First-principles data

an interstitial H2O (molecular or as 2 OH) in low-density amorphous InGaZnO$_4$ (ρ = 5.24 g/cm³) (at a site beside a void where it rests at charge 0 as two hydroxyls, with O bonded to Zn at 2.04 Å, In at 2.15 Å, In at 2.61 Å, and O bonded to Zn at 1.90 Å, Zn at 2.00 Å) was studied in HSE06 (remark: a learned potential made the glass; not checked against measurements, and a related check on crystals missed; one site in one model), where its energy as two hydroxyls less that as the whole molecule equals -0.51 eV.